First-principles data

With DFT (PBEsol), we obtain for MgHg2Se2Te (Cm) a formation energy of -0.48 eV atom⁻¹.

Calculations on SnZn3SSe3 (Pmm2) with PET-MAD-S 1.6 (machine-learned potential) yield a formation energy of -0.64 eV atom⁻¹.